We ran DFT (LDA) on the (010) surface of TiCu2 (Cmcm) (4.5 Å film) and found that its DOS within ~0.4 eV of E$_F$ is 0.818 states/eV per atom.
When hexagonal NbCo (P6$_3$/mmc) is calculated with DFT (PBEsol), the DOS within ~0.4 eV of E$_F$ is 1.204 states/eV per atom.
When cubic Fr$_2$NaInF$_6$ (110) (Fm$\bar{3}$m) (12.7-Å-thick slab) is calculated with DFT (r2SCAN), the surface formation energy is 0.4 J/m2.
When the (11-20) surface of Zn2In2O5 (R3m) (3.4 Å film) is calculated with HSEsol+SOC, the E$_{vac}$ − E$_{VBM}$ is 6.7 eV.